DFT results

Crystal & Space group & System & Method & Remark & Result \\
\hline
Hf5C4N & C2/m & (110) surface, 12.3 Å film & DFT-PBEsol & - & density of states within about 0.2 eV of the Fermi level 0.250 states/eV per atom \\
Ca$_{2}$AlF$_{8}$ & - & slab cut parallel to the (100) plane, ≈13-Å-thick layer with the outermost Ca substituted by Sr, indices in the ordered crystal's lattice basis & HISS & - & density of states within about 0.2 eV of the Fermi level 0.442 states/eV per atom \\
tetragonal CoTe (cobalt monotelluride) & P4/nmm & isolated sheet, 2 ML & rVV10 & - & density of states within about 0.2 eV of the Fermi level 1.093 states/eV per atom \\
Mg3RhAg2 & P4/mmm & (101) surface, 9.1 Å film & rVV10 & - & density of states within about 0.2 eV of the Fermi level 0.366 states/eV per atom \\
tetragonal NiGe (nickel monogermanide) & P4/nmm & (0 0 1) surface plane, t$_{film}$ = 4.8 Å & DFT-HSE06 & doubtful & density of states within about 0.2 eV of the Fermi level 0.199 states/eV per atom \\
tetragonal Rh$_{5}$Ni & P4/mmm & - & BEEF-vdW & - & density of states within about 0.2 eV of the Fermi level 1.514 states/eV per atom \\
orthorhombic AuF$_{2}$ (gold(II) fluoride) & Cmce & isolated sheet, 4 ML & SOGGA & doubtful: the k-mesh, or the interpolation on it, may be too coarse & density of states within about 0.2 eV of the Fermi level 0.414 states/eV per atom \\
orthorhombic Pd$_{3}$InSn$_{2}$ & Cmcm & (1 0 0) surface plane, t$_{film}$ = 12.2 Å & DFT-HSE06 & - & density of states within about 0.2 eV of the Fermi level 0.394 states/eV per atom \\
Ba2SrReO6 & C2/m & (010) surface, 8.9 Å film & DFT-PBEsol & doubtful: the average over energy may be far from the value at the Fermi level itself, and can even change the other way & density of states within about 0.2 eV of the Fermi level 0.488 states/eV per atom \\
tetragonal VGeSb & P4/nmm & (1 0 0) surface plane, t$_{film}$ = 5.4 Å & DFT (LDA) & doubtful: the run may have ended in a false, metastable or unconverged electronic or spin state & density of states within about 0.2 eV of the Fermi level 1.345 states/eV per atom; largest spin moment on one atom 0.000 μB \\
Zr4Co & Ibam & - & DFT (LDA) & - & density of states within about 0.2 eV of the Fermi level 1.386 states/eV per atom \\
AuAg$_{6}$Zn$_{2}$ & - & slab cut parallel to the (110) plane, thickness t ≈ 11 Å (ordered-cell indices) & DFT-r2SCAN & - & density of states within about 0.2 eV of the Fermi level 0.226 states/eV per atom \\
rhombohedral Pd$_{2}$AgSn$_{4}$ & R$\bar{3}$m & (10$\bar{1}$1) surface plane, t$_{film}$ = 7.5 Å & DFT-HSE06 & - & density of states within about 0.2 eV of the Fermi level 0.304 states/eV per atom \\
niobium gallium carbide MAX phase & P6$_{3}$/mmc & (11$\bar{2}$0) surface plane, t$_{film}$ = 6.2 Å & DFT-PBEsol & doubtful & density of states within about 0.2 eV of the Fermi level 0.662 states/eV per atom \\
Zr2NbCN2 & I4/mmm & (110) surface, 9.0 Å film & r²SCAN+rVV10 & - & density of states within about 0.2 eV of the Fermi level 0.370 states/eV per atom \\
SrMgZn$_{2}$Ge$_{2}$ & - & slab cut parallel to the (11$\bar{2}$0) plane, thickness t ≈ 9 Å (ordered-cell indices) & MS1 & - & density of states within about 0.2 eV of the Fermi level 0.192 states/eV per atom \\
orthorhombic ZrIrAs & Imm2 & - & r²SCAN+rVV10 & - & density of states within about 0.2 eV of the Fermi level 0.341 states/eV per atom \\
tetragonal Ti$_{3}$Nb$_{2}$Ru$_{5}$ & P4/mmm & (1 0 1) surface plane, t$_{film}$ = 6.0 Å & DFT-HSE06 & - & density of states within about 0.2 eV of the Fermi level 0.705 states/eV per atom \\
monoclinic VMo$_{4}$ & C2/m & (0 1 0) surface plane, t$_{film}$ = 8.7 Å & rev-vdW-DF2 & - & density of states within about 0.2 eV of the Fermi level 0.880 states/eV per atom \\
tetragonal LaRu$_{2}$Ge$_{2}$ & I4/mmm & (1 0 0) surface plane, t$_{film}$ = 8.5 Å & DFT (LDA) & - & density of states within about 0.2 eV of the Fermi level 0.910 states/eV per atom \\
monoclinic Fe$_{2}$Pt$_{2}$Pd$_{5}$ & C2/m & (0 0 1) surface plane, t$_{film}$ = 7.8 Å & DFT-r2SCAN & - & density of states within about 0.2 eV of the Fermi level 0.727 states/eV per atom; spin polarisation near the Fermi level -41.61 %; largest spin moment on one atom 3.529 μB \\
tetragonal W$_{4}$Rh$_{5}$Zn & P4/mmm & (1 1 0) surface plane, t$_{film}$ = 3.9 Å & DFT-HSE06 & - & density of states within about 0.2 eV of the Fermi level 0.657 states/eV per atom \\
tetragonal Ti$_{4}$Co & I4/m & (1 0 0) surface plane, t$_{film}$ = 10.5 Å & DFT-r2SCAN & - & density of states within about 0.2 eV of the Fermi level 1.099 states/eV per atom \\
hexagonal Au$_{3}$Ag$_{3}$Ga & P6$_{3}$/m & (10$\bar{1}$0) surface plane, t$_{film}$ = 13.1 Å & DFT-HSE06 & - & density of states within about 0.2 eV of the Fermi level 0.272 states/eV per atom \\
tetragonal Mg$_{4}$RhNi & I422 & (1 0 0) surface plane, t$_{film}$ = 12.4 Å & DFT-r2SCAN & doubtful & density of states within about 0.2 eV of the Fermi level 0.399 states/eV per atom \\
tetragonal Mg$_{2}$LaPt$_{2}$ & I4/mmm & (1 0 0) surface plane, t$_{film}$ = 10.2 Å & r²SCAN+SOC & doubtful & density of states within about 0.2 eV of the Fermi level 0.368 states/eV per atom \\
Y2GaSi2 & Immm & (100) surface, 8.0 Å film & r²SCAN+D3(BJ) & - & density of states within about 0.2 eV of the Fermi level 0.495 states/eV per atom \\
Mg5Pd4Sn & P4/mmm & (110) surface, 4.4 Å film & r²SCAN+D3(BJ)-ATM & - & density of states within about 0.2 eV of the Fermi level 0.340 states/eV per atom \\
tetragonal V$_{8}$Ru & I4/mmm & - & WC & - & density of states within about 0.2 eV of the Fermi level 1.256 states/eV per atom \\
tetragonal HfNb$_{2}$CN$_{2}$ & I4mm & (1 1 0) surface plane, t$_{film}$ = 8.9 Å & r²SCAN+SOC & - & density of states within about 0.2 eV of the Fermi level 0.321 states/eV per atom \\
Pd3Ni7 & C2/m & (100) surface, 12.7 Å film & DFT-PBEsol & - & density of states within about 0.2 eV of the Fermi level 1.682 states/eV per atom; spin polarisation near the Fermi level -79.19 %; largest spin moment on one atom 0.854 μB \\
rhombohedral Rh$_{4}$Co & R$\bar{3}$m & - & r²SCAN+rVV10 & - & density of states within about 0.2 eV of the Fermi level 1.223 states/eV per atom; spin polarisation near the Fermi level -12.64 %; largest spin moment on one atom 2.153 μB \\